With DFT-PBEsol, we obtain for FeB-type YNi (Pnma) a coherence length without defects of 875 nm, a product of λ and the phonons' mean square energy of 90 meV², a London penetration depth without defects of 66 nm and a logarithmic mean energy of the phonons that couple of 11.2 meV.

Calculations on DyAu2Al2 (P4/nmm) with DFT-r2SCAN yield a coherence length without defects of 1403 nm, a London penetration depth without defects in r2SCAN of 42 nm, a product of λ and the phonons' mean square energy in r2SCAN of 133 meV² and a logarithmic mean energy of the phonons that couple in r2SCAN of 10.4 meV.